Simulation summary

## an adlayer of atomic C on Mo/Si-terminated tetragonal MoSi2(110), 1.25 nm² cell
rev-vdW-DF2 results
remark: the surface itself rearranges; at best metastable in rev-vdW-DF2; may be far too high, as forms that rebuild the surface were set aside
work function for an areal density of 9.6 adsorbates per nm²: 5.36 eV
average Bader charge per adsorbate at a coverage of 9.6 nm⁻²: -2.04 e

## Al(CH3) overlayer on Ru(10-15), surface cell area 1.35 nm²
rev-vdW-DF2 results
remark: at best metastable in rev-vdW-DF2
work function for an areal density of 7.4 adsorbates per nm²: 4.50 eV
average Bader charge per adsorbate at a coverage of 7.4 nm⁻²: 1.02 e
work function for an areal density of 10.3 adsorbates per nm²: 4.59 eV
average Bader charge per adsorbate at a coverage of 10.3 nm⁻²: 1.08 e

## one Al atom on a free-standing graphene monolayer with a divacancy and 4 substitutional O at its rim, adsorbed state, 70-atom supercell of the sheet
r2SCAN+rVV10 results
electron work function at the surface on the atom's side: 3.75 eV

## layer of adsorbed Al(CH3) on aluminum-terminated Al3Ta (110), surface cell area 1.4 nm²
rev-vdW-DF2 results
work function for an areal density of 12.2 adsorbates per nm²: 3.93 eV

## Cu (111), bare, inhibitor layer of ethanethiol (bound by EtSH → C2H5S* + ½ H2), 1.48 nm² slab cell, inhibitor loading 0.7 molecules/nm²
r2SCAN+rVV10 results
E_vac − EF: 4.55 eV

## coherent Ir/ZrN(100) film-substrate system, with Ir strained to the bare substrate, 2 ML
r2SCAN+rVV10 results
remark: a stack has a lower form in a 2×2 cell
work function (WF): 5.28 eV
d_min(first layer–N_sub): 2.08 Å
average Bader charge of the first-layer atoms: -0.18 e
absolute Hirshfeld spin moment per atom of the top layer: 0.42 μB
top-layer εd relative to EF: -2.06 eV

## Mo2N (I41/amd), suspended (101)-oriented film, 0.75 nm in thickness,, 12-layer slab, Mo-terminated on both sides, surface layer 0.94 Å above the next Mo/N layer before relaxation
PBEsol on rescaled r2SCAN geometries results
remark: this method missed its lab check on elements' work functions
WF: 4.13 eV

## CH overlayer on Pt(111), surface cell area 1.29 nm²
rev-vdW-DF2 results
remark: the surface itself rearranges
work function for an areal density of 9.3 adsorbates per nm²: 3.99 eV
average Bader charge per adsorbate at a coverage of 9.3 nm⁻²: -0.19 e
work function for an areal density of 11.7 adsorbates per nm²: 3.82 eV
average Bader charge per adsorbate at a coverage of 11.7 nm⁻²: -0.20 e
work function for an areal density of 12.4 adsorbates per nm²: 3.58 eV
average Bader charge per adsorbate at a coverage of 12.4 nm⁻²: -0.20 e

## an adlayer of atomic H on Co(0001), 0.85 nm² cell
rev-vdW-DF2 results
work function for an areal density of 16.5 adsorbates per nm²: 5.12 eV
average Bader charge per adsorbate at a coverage of 16.5 nm⁻²: -0.26 e
work function for an areal density of 18.8 adsorbates per nm²: 5.08 eV
average Bader charge per adsorbate at a coverage of 18.8 nm⁻²: -0.26 e
work function for an areal density of 21.2 adsorbates per nm²: 5.09 eV
average Bader charge per adsorbate at a coverage of 21.2 nm⁻²: -0.25 e

## TaP (I41md), free-standing [100] NW (diameter 0.6 nm), Ta3P3 per period, 6 atoms in total
PBEsol on rescaled r2SCAN geometries results
remark: this method missed its lab check on elements' work functions
WF: 4.10 eV

## one titanium atom on an unsupported 1H-phase TaS2 monolayer with one sulfur vacancy on the upper side, adatom arriving from the upper side, at its relaxed position, 47-atom periodic layer
rev-vdW-DF2 results
electron work function at the surface on the atom's side: 5.20 eV

## an adlayer of Cp on N-terminated ε-TaN(10-11), 1.12 nm² cell
rev-vdW-DF2 results
work function for an areal density of 0.9 adsorbates per nm²: 3.82 eV
average Bader charge per adsorbate at a coverage of 0.9 nm⁻²: -0.99 e
work function for an areal density of 1.8 adsorbates per nm²: 3.45 eV
average Bader charge per adsorbate at a coverage of 1.8 nm⁻²: -0.74 e
work function for an areal density of 3.6 adsorbates per nm²: 3.07 eV
average Bader charge per adsorbate at a coverage of 3.6 nm⁻²: -0.54 e

## RhAl (Pm-3m), free-standing [100] NW (diameter 0.58 nm), Al3Rh3 per period, 6 atoms in total
r²SCAN results
remark: this method missed its lab check on elements' work functions
WF: 4.01 eV

## pseudomorphic Pd/Ta(110), 1 ML coverage
r2SCAN+rVV10 results
work function (WF): 4.15 eV
d_min(first layer–Ta_sub): 2.65 Å
average Bader charge of the first-layer atoms: -0.51 e
absolute Hirshfeld spin moment per atom of the top layer: 0.00 μB
top-layer εd relative to EF: -2.50 eV

## pseudomorphic Ru/Pd(100), 2 ML
r2SCAN+rVV10 results
remark: the slab's magnetism may be an artefact
work function (WF): 4.74 eV
d_min(first layer–Pd_sub): 2.77 Å
average Bader charge of the first-layer atoms: 0.16 e
absolute Hirshfeld spin moment per atom of the top layer: 0.69 μB
top-layer εd relative to EF: -1.54 eV

## pseudomorphic Nb/W(100), 2 ML
r2SCAN+rVV10 results
remark: the slab's magnetism may be an artefact
work function (WF): 4.01 eV
d_min(first layer–W_sub): 2.76 Å
average Bader charge of the first-layer atoms: 0.41 e
absolute Hirshfeld spin moment per atom of the top layer: 0.14 μB
top-layer εd relative to EF: 0.56 eV

## initially bare Ir(100), after adsorbing 27.2 H per nm², 1.18 nm² cell
RPBE//r2SCAN+rVV10 results
remark: r2SCAN+rVV10 missed its lab check on level shifts
φ: 4.28 eV
Δφ vs. the unmodified surface: -1.12 eV

## CN overlayer on W(110), surface cell area 1.14 nm²
rev-vdW-DF2 results
work function for an areal density of 0.9 adsorbates per nm²: 5.07 eV
average Bader charge per adsorbate at a coverage of 0.9 nm⁻²: -1.49 e
work function for an areal density of 1.8 adsorbates per nm²: 5.07 eV
average Bader charge per adsorbate at a coverage of 1.8 nm⁻²: -1.50 e
work function for an areal density of 2.6 adsorbates per nm²: 5.08 eV
average Bader charge per adsorbate at a coverage of 2.6 nm⁻²: -1.48 e

## adlayer of HfCp on Hf/N-terminated HfN(100), surface cell area 1.03 nm²
rev-vdW-DF2 results
remark: lies above a mixture of thinner and denser layers in rev-vdW-DF2
work function for an areal density of 1.9 adsorbates per nm²: 3.38 eV
average Bader charge per adsorbate at a coverage of 1.9 nm⁻²: 0.22 e
work function for an areal density of 2.9 adsorbates per nm²: 3.42 eV
average Bader charge per adsorbate at a coverage of 2.9 nm⁻²: 0.21 e

## initially clean Mo(110) after adsorption of 14.3 H atoms per nm², 0.84 nm² surface cell
r2SCAN+rVV10 results
remark: this method missed its lab check on level shifts
φ: 4.69 eV
Δφ vs. the unmodified surface: 0.03 eV

## pseudomorphic Ru/Cu(110), 2 ML
r2SCAN+rVV10 results
work function (WF): 4.92 eV
d_min(first layer–Cu_sub): 2.63 Å
average Bader charge of the first-layer atoms: -0.03 e
absolute Hirshfeld spin moment per atom of the top layer: 0.00 μB
top-layer εd relative to EF: -1.59 eV

## pseudomorphic Au on Mo(100), 1 monolayer
r2SCAN+rVV10 results
remark: the slab's magnetism may be an artefact
work function (WF): 4.98 eV
d_min(first layer–Mo_sub): 2.84 Å
average Bader charge of the first-layer atoms: -0.49 e
absolute Hirshfeld spin moment per atom of the top layer: 0.02 μB
top-layer εd relative to EF: -3.93 eV

## pseudomorphic Os/Al(110), 2 ML
r2SCAN+rVV10 results
remark: the first layer mixes with or tears the substrate; a form with a torn or sheared substrate is lower
work function (WF): 5.10 eV
d_min(first layer–Al_sub): 2.65 Å
absolute Hirshfeld spin moment per atom of the top layer: 0.00 μB
top-layer εd relative to EF: -1.52 eV

## Os (P63/mmc), free-standing [0001] NW (diameter 0.64 nm), 10-atom repeat unit
r²SCAN results
remark: this method missed its lab check on elements' work functions; magnetic here, unlike the bulk, perhaps spuriously
WF: 4.66 eV